We ran r2SCAN+D3(BJ)-ATM on a neutral Hf vacancy (site 2 of 2) in ScHf3Ir12 (space group P4/mmm) (32-atom cell, from the pure elements) and found that its ΔE_f is 6.1 eV.
When ScCo₂Ga₃ (space group No. 63) is calculated with r2SCAN meta-GGA, the Θ_D (elastic) is 383.2 K.
When a neutral chlorine vacancy (V_Cl) (site 1 of 2) in KCaCl₃ (potassium calcium chloride) (space group No. 63) (30-atom cell, from the pure elements) is calculated with DFT-LDA (remark: doubtful: it includes the strain energy of another functional's geometry), the ΔE_f is 5.0 eV.
We ran r2SCAN meta-GGA on As substituting for N (site 4 of 8) in Y3Sc5N8 (space group Cm) (1 in 16) and found that its a is 21.85 Å, its b is 3.351 Å, its c is 5.783 Å, its average nearest-neighbor distance at the 6-coordinate dopant site is 2.516 Å and its atomic volume change ΔΩ/Ω_0 is 4.571 %.
When a neutral hydrogen vacancy (V_H) (site 4 of 4) in a sheet of CuC₃NH₄I (40-atom cell) is calculated with r2SCAN meta-GGA, the electron affinity χ is 4.2 eV.
We ran r2SCAN+rVV10 on a neutral tantalum vacancy (Vac_Ta) (site 3 of 3) in Ta₃TiV₂C₆ (space group No. 156) (48-atom cell) and found that its electronic density of states near the Fermi level (within about 0.4 eV) is 0.331 states/eV per atom.
We ran DFT (PBEsol) on the (0001) face of Ba₃RuN₃ (space group No. 176) (8.2 Å film) and found that its surface formation energy is 0.6 J m-2.
When gold substituting for tin (Au_Sn) in Cu₂HgSnTe₄ (space group No. 121) (1 in 4) is calculated with HSE06 hybrid DFT, the theoretical energy of the lowest unoccupied state relative to the highest occupied state is 0.000 eV.
When the (11-20) surface of layered LiRhO2 (space group R-3m) (6.1 Å film) is calculated with r2SCAN meta-GGA, the valence band maximum below the vacuum level is 4.4 eV.
When SnSb₂TeSe₃ (space group No. 1) is calculated with rev-vdW-DF2, the E_form is -0.3 eV atom⁻¹.
We ran DFT-LDA on a (001) thin film of Y₃Sc₂ (about 8 Å thick ({11-21} on the underlying hexagonal axes), with La for the outermost Sc) and found that its electron work function is 3.0 eV.
When BaSrNi₂O₆ (space group No. 187) is calculated with TM (remark: doubtful: the cell and its end members may not have kept one structure), the alloy formation enthalpy from the P63/mmc parent compounds BaNiO₃ and SrNiO₃ is 11.12 meV per atom.
When the (112̄0) face of MgSc₂MnO₆ (space group No. 148) (5.3 Å film) is calculated with r2SCAN meta-GGA, the surface formation energy is 1.4 J m-2.
When Hf substituting for Ta in TaNbW2 (space group P4/mmm) (1 in 8) is calculated with r2SCAN meta-GGA, the a is 3.230 Å, the c is 6.473 Å, the average nearest-neighbor distance at the 8-coordinate dopant site is 2.833 Å and the atomic volume change ΔΩ/Ω_0 is 0.489 %.
We ran r2SCAN+D3(BJ) on cerium substituting for niobium (Ce_Nb) in 2H-niobium disulfide (5.56% Ce) (remark: doubtful: the cells may differ in a second way, such as a distortion that only some of them made, so their differences needn't come from the stated change) and found that its electronic density of states near the Fermi level (within about 0.4 eV) is 0.611 states/eV per atom.
We ran HSE06 hybrid DFT on hafnium substituting for titanium (Hf_Ti) in ramsdellite titanium dioxide (1 in 8) and found that its theoretical largest gap near E_F is 4.214 eV and its theoretical energy of the lowest unoccupied state relative to the highest occupied state is 4.214 eV. Experiment gives undoped TiO2 (anatase, I41/amd) a band gap of 3.2 eV (bulk value).